First-principles data

When W<sub>2</sub>CrMo<sub>3</sub> in Amm2 is calculated with r2SCAN, the average distance d<sub>avg</sub> from Mo to the 14 nearest atoms is 2.875 Å.